Formula	Symmetry	Method	Remark	Result
In2ZrF6	P-3m1, trigonal	rVV10	-	elastic constant C13 13.05 GPa; elastic constant C33 29.62 GPa; elastic constant C44 16.44 GPa; Poisson's ratio (Hill average) 0.325; longitudinal speed of sound in a polycrystal 2.667 km/s; transverse speed of sound in a polycrystal 1.358 km/s
Hf3VCN3	I4mm, tetragonal	PBEsol	not the ground state	elastic constant C13 119.9 GPa; elastic constant C33 521.9 GPa; elastic constant C44 154.0 GPa; largest spin moment on one atom 0.894 μB; Poisson's ratio (Hill average) 0.223; longitudinal speed of sound in a polycrystal 6.424 km/s
NbW3	P4/mmm, tetragonal	HSE06	-	elastic constant C13 181.7 GPa; elastic constant C33 511.9 GPa; elastic constant C44 113.6 GPa; Poisson's ratio (Hill average) 0.305; longitudinal speed of sound in a polycrystal 5.325 km/s; transverse speed of sound in a polycrystal 2.821 km/s
FeGeN2	P63/mmc	PBEsol	-	elastic constant C13 128.1 GPa; elastic constant C33 570.5 GPa; elastic constant C44 115.9 GPa; largest spin moment on one atom 1.473 μB; Poisson's ratio (Hill average) 0.265; longitudinal speed of sound in a polycrystal 7.442 km/s
SrMg2PAs	P3m1	PBEsol	-	elastic constant C13 27.95 GPa; elastic constant C33 94.64 GPa; elastic constant C44 44.95 GPa; Poisson's ratio (Hill average) 0.204; longitudinal speed of sound in a polycrystal 5.608 km/s; transverse speed of sound in a polycrystal 3.420 km/s
Zn4HgS5	R3m	PBEsol	-	elastic constant C13 47.89 GPa; elastic constant C33 138.0 GPa; elastic constant C44 25.61 GPa; Poisson's ratio (Hill average) 0.325; longitudinal speed of sound in a polycrystal 4.701 km/s; transverse speed of sound in a polycrystal 2.392 km/s
KSnGaF6	P312, trigonal	PBEsol	-	elastic constant C13 43.07 GPa; elastic constant C33 57.02 GPa; elastic constant C44 23.04 GPa; Poisson's ratio (Hill average) 0.426
SrPdO3	P6322, hexagonal	PBEsol	-	elastic constant C13 66.61 GPa; elastic constant C33 264.6 GPa; elastic constant C44 47.39 GPa; Poisson's ratio (Hill average) 0.313; longitudinal speed of sound in a polycrystal 5.376 km/s; transverse speed of sound in a polycrystal 2.804 km/s
Na2PbSnCl6	R3	PBEsol+D3	-	elastic constant C13 17.27 GPa; elastic constant C33 19.06 GPa; elastic constant C44 6.21 GPa; Poisson's ratio (Hill average) 0.383; longitudinal speed of sound in a polycrystal 2.796 km/s; transverse speed of sound in a polycrystal 1.219 km/s
RuPt2Li	P4/mmm, tetragonal	PBEsol	-	elastic constant C13 78.06 GPa; elastic constant C33 141.6 GPa; elastic constant C44 79.78 GPa; Drude plasma energy (mean over directions) 6.290 eV; Drude plasma energy (in the basal plane) 7.210 eV; Drude plasma energy (along c) 3.833 eV
NaMg2Cd2P3	R-3m, rhombohedral	PBEsol	-	elastic constant C13 17.55 GPa; elastic constant C33 55.70 GPa; elastic constant C44 20.89 GPa; Poisson's ratio (Hill average) 0.247; longitudinal speed of sound in a polycrystal 4.665 km/s; transverse speed of sound in a polycrystal 2.703 km/s
Sr3Se2Te	P-3m1, trigonal	SOGGA	-	elastic constant C13 29.88 GPa; elastic constant C33 66.79 GPa; elastic constant C44 35.79 GPa; Poisson's ratio (Hill average) 0.240; longitudinal speed of sound in a polycrystal 4.014 km/s; transverse speed of sound in a polycrystal 2.347 km/s
Ti2VRh	P4/mmm, tetragonal	PBEsol	-	elastic constant C13 126.3 GPa; elastic constant C33 279.4 GPa; elastic constant C44 90.36 GPa; Poisson's ratio (Hill average) 0.324; longitudinal speed of sound in a polycrystal 6.205 km/s; transverse speed of sound in a polycrystal 3.164 km/s
LaYS2	P4/mmm, tetragonal	HISS	-	elastic constant C13 27.93 GPa; elastic constant C33 230.7 GPa; elastic constant C44 26.40 GPa; Poisson's ratio (Hill average) 0.288; longitudinal speed of sound in a polycrystal 5.497 km/s; transverse speed of sound in a polycrystal 2.998 km/s
CaMg2P2	P-3m1	PBEsol	-	elastic constant C13 30.16 GPa; elastic constant C33 98.76 GPa; elastic constant C44 48.66 GPa; Poisson's ratio (Hill average) 0.206; longitudinal speed of sound in a polycrystal 7.067 km/s; transverse speed of sound in a polycrystal 4.301 km/s
La2SrSnO6	R-3, rhombohedral	PBEsol	-	elastic constant C13 39.33 GPa; elastic constant C33 137.9 GPa; elastic constant C44 38.19 GPa; Poisson's ratio (Hill average) 0.284; longitudinal speed of sound in a polycrystal 5.058 km/s; transverse speed of sound in a polycrystal 2.777 km/s
FeRh3Al2	P4/mmm, tetragonal	PBEsol	-	elastic constant C13 171.1 GPa; elastic constant C33 311.2 GPa; elastic constant C44 128.4 GPa; largest spin moment on one atom 3.168 μB; Poisson's ratio (Hill average) 0.296; longitudinal speed of sound in a polycrystal 6.297 km/s
BeCd3SeTe3	P3m1, trigonal	PBEsol	-	elastic constant C13 31.73 GPa; elastic constant C33 93.41 GPa; elastic constant C44 13.81 GPa; Poisson's ratio (Hill average) 0.341; longitudinal speed of sound in a polycrystal 3.462 km/s; transverse speed of sound in a polycrystal 1.701 km/s
B2NP	I-42d, tetragonal	GFN1-xTB (tight binding)	-	elastic constant C13 138.8 GPa; elastic constant C33 442.6 GPa; elastic constant C44 242.9 GPa; Poisson's ratio (Hill average) 0.171; Vickers hardness (empirical estimate) 30.98 GPa; longitudinal speed of sound in a polycrystal 12.74 km/s
ZrSHCl	R3m	HSE06+D3(BJ)	-	elastic constant C13 9.97 GPa; elastic constant C33 57.85 GPa; elastic constant C44 13.26 GPa; Poisson's ratio (Hill average) 0.240
TaRhCoZn	I-4m2, tetragonal	PBEsol	-	elastic constant C13 209.0 GPa; elastic constant C33 310.3 GPa; elastic constant C44 123.0 GPa; Poisson's ratio (Hill average) 0.335; longitudinal speed of sound in a polycrystal 5.268 km/s; transverse speed of sound in a polycrystal 2.624 km/s
TaSnSe2	P-6m2, hexagonal	HISS	-	elastic constant C13 21.05 GPa; elastic constant C33 169.9 GPa; elastic constant C44 9.49 GPa; Poisson's ratio (Hill average) 0.314
ordered RbLaS0.5Se1.5	P3m1, trigonal	PBEsol	-	elastic constant C13 20.85 GPa; elastic constant C33 55.66 GPa; elastic constant C44 18.88 GPa; Poisson's ratio (Hill average) 0.264; longitudinal speed of sound in a polycrystal 3.659 km/s; transverse speed of sound in a polycrystal 2.072 km/s
ordered Ba0.5Ca0.5FBr	P4mm, tetragonal	PBEsol	-	elastic constant C13 33.97 GPa; elastic constant C33 46.95 GPa; elastic constant C44 21.09 GPa; Poisson's ratio (Hill average) 0.299; longitudinal speed of sound in a polycrystal 3.796 km/s; transverse speed of sound in a polycrystal 2.034 km/s